crystal	symmetry	functional	E_form [eV/atom]
Ti47BeGe48	Pm	r²SCAN	-0.60